Computed values

According to PBEsol, a (11-20)-oriented CdH2SnSr surface in P3m1 (7.1 Å film) has a distance between the film's outermost nuclei of 6.377 Å and a shortest distance between two atoms of 1.813 Å.
According to PBEsol, a (10-10)-oriented H6MgSr2 surface in P-3m1 (14.1 Å film) has a distance between the film's outermost nuclei of 12.77 Å and a shortest distance between two atoms of 1.891 Å.
At the PBE level, a (110)-oriented delta-H2Ti surface in Fm-3m (7.8 Å film) shows a distance between the film's outermost nuclei of 6.393 Å and a shortest distance between two atoms of 1.795 Å.
At the PBEsol level, a (110)-oriented FH3Na4 surface in P4/mmm (9.5 Å film) shows a distance between the film's outermost nuclei of 7.234 Å and a shortest distance between two atoms of 2.315 Å.
According to r2SCAN, a (110)-oriented LiPtSc2 surface in Fm-3m (9.2 Å film) (remark: doubtful: two programs disagree under PBEsol) has a distance between the film's outermost nuclei of 7.448 Å.
According to r2SCAN, the (001) surface of NaHS in P21/m (11.6 Å film) has a distance between the film's outermost nuclei of 8.888 Å and a shortest distance between two atoms of 1.344 Å.
At the PBEsol level, a (100)-oriented tetragonal CsF2H surface (15.3 Å film) shows a distance between the film's outermost nuclei of 13.53 Å and a shortest distance between two atoms of 1.095 Å.
At the PBEsol level, a (10-11)-oriented GeSb2Te4 surface in R-3m (11.0 Å film) (remark: doubtful) shows a distance between the film's outermost nuclei of 10.24 Å.
At the PBE level, the (11-20) surface of ScH2Cl in P6/mmm (3.6 Å film) shows a distance between the film's outermost nuclei of 2.300 Å and a shortest distance between two atoms of 1.932 Å.
According to PBEsol, a (11-20)-oriented C2SiZr surface in P6_3mc (8.2 Å film) has a distance between the film's outermost nuclei of 6.900 Å.
At the LDA level, a (110)-oriented H2KNa surface in P4/mmm (10.3 Å film) shows a distance between the film's outermost nuclei of 8.106 Å and a shortest distance between two atoms of 2.304 Å.
At the PBEsol level, the (11-20) surface of H2Cd2O2BrCl in P3m1 (5.5 Å film) shows a distance between the film's outermost nuclei of 6.048 Å and a shortest distance between two atoms of 0.975 Å.